{"compound": "amorphous oxide of In and Zn in the atomic ratio 1:1", "system": "In atom (bonded to 5 O; 2.78 Å from the defect) at an O vacancy (charge +2; the missing O was bonded to 4 In; nearest metals In at 2.6 Å, In at 2.7 Å, In at 2.7 Å, In at 2.8 Å and Zn at 3.4 Å)", "method": "r²SCAN", "remark": "not checked against measurements; a learned potential made the glass; includes a lasting rearrangement of the glass; without the cell's charged background, about 0.2 eV higher per unit of positive charge; with the core hole its sign may differ", "initial-state In 1s binding-energy shift (relative to its element's mean in the defect-free film) [eV]": 0.35, "initial-state In 1s binding-energy shift (relative to the same atom without the defect) [eV]": -0.09}
{"compound": "InAl3As4", "space_group": "P-43m", "system": "W interstitial defect, ordered phase of the alloy", "method": "r2SCAN with HSE06 band edges", "remark": "a lower state may be missing; spin-orbit coupling matters here, and is left out; less sure for a partly filled d or f shell", "transition level above valence band (+2/+1) [eV]": 0.60, "transition level below conduction band (+2/+1) [eV]": 1.55, "transition level above valence band (+1/0) [eV]": 1.11, "transition level below conduction band (+1/0) [eV]": 1.04}
{"compound": "HCOOH(ads) → COOH(ads) + H(ads) on Rh(211) at a CO precoverage of 9.4 nm⁻²", "system": "supercell area of 1.07 nm²", "method": "r2SCAN+rVV10//rev-vdW-DF2", "remark": "not checked against measurements; the layer rearranges into a higher form than its reference, and a lower one may exist; the slab's lower magnetic state isn't used", "reaction energy (each species adsorbed separately) [eV]": 0.01}
{"compound": "MgZnSe2", "space_group": "P-4m2", "system": "Na interstitial defect, ordered alloy, chemical potentials referenced to the elemental phases", "method": "HSE", "remark": "a lower state may be missing; not checked against measurements", "formation energy with Fermi level in mid gap [eV]": -0.19, "most stable charge with Fermi level in mid gap [e]": 1, "formation energy with Fermi level at valence band top (charge +1) [eV]": -1.66}
{"compound": "reaction Ru(tmm)(CO)3* → Ru(tmm)(CO)2* + CO* on Al-terminated RuAl(100) precovered with 1.9 tmm per nm²", "system": "1.61 nm² cell, tmm: trimethylenemethane", "method": "RPBE//rev-vdW-DF2", "remark": "the reactant is unbound in this method, so this means little", "activation barrier from the adsorbed reactant [eV]": 0.26}
{"compound": "CoSi2 (cobalt disilicide)", "space_group": "Fm-3m", "system": "F randomly substituted for Co, Co-site fraction 36%, overall site fraction 12.1/100", "method": "LDA on PBEsol geometries", "remark": "the lattice partly rebuilt itself on relaxing; a cell changed shape, which a film might not allow", "density of states at the Fermi level [states/(eV atom)]": 0.23}
{"compound": "unsupported 6-cation-layer (001) slab cleaved from ferroelectric o-ZrO2 (Pca21)", "system": "polar direction [001], NH3 taken up on top and bottom (1 each per 27 Å² cell), faces identified by the polarization of the freshly cut slab", "method": "r2SCAN+rVV10", "remark": "not checked against measurements; the film left that phase as it relaxed, and what it became depends on the search; rough, as the bare film leaves this phase", "energy change from the bare film (per NH3 taken up, negative if favorable) [eV]": -1.121}
{"compound": "substitutional nitrogen (N_O) with additional hydrogen near the a-SiO2/a-InGaZnO4 heterointerface", "system": "depth in a-InGaZnO4 = 3.0 Å, relative to interface 1", "method": "TASK", "remark": "one site in one model; a metastable level in HSE06; the glass itself may hold the carrier; the passivant doesn't stay bonded at the defect; includes a wider rearrangement of the stack; an unsure charge correction; its depth differs with its charge; the same calculation in HSE06 missed its lab check", "transition level above valence band of amorphous InGaZnO4 (+5/+4) [eV]": 2.22, "transition level above valence band of amorphous InGaZnO4 (+4/+3) [eV]": 1.89, "transition level above valence band of amorphous InGaZnO4 (+3/+2) [eV]": 0.60}